First-principles data

We ran HSE on interstitial Ta in Ga3AlP4 [P-43m] (an ordered alloy) and found that its nearest-neighbour Ta–Ga distance, charge state +2 is 2.61 Å, its nearest-neighbour Ta–Ga distance, charge state +1 is 2.56 Å, its nearest-neighbour Ta–Ga distance, charge state 0 is 2.55 Å and its nearest-neighbour Ta–Ga distance, charge state -1 is 2.53 Å.